Calculated properties

Compound & Symmetry & Functional & Elastic constant C44 [GPa] & νH & Polycrystalline longitudinal sound velocity [km/s] & Transverse sound velocity vt of the polycrystalline aggregate [km/s] & Debye temperature from elastic constants [K] \\
\hline
Ca4InBi & No. 99 & PET-MAD-S 1.6 (machine-learned potential) & 21.40 & 0.256 & 3.585 & 2.052 & 210.2 \\
BaSr2Zr3O9 & No. 164 & rigid-ion Morse (force field) & 129.5 & 0.264 & 7.535 & 4.267 & 579.2 \\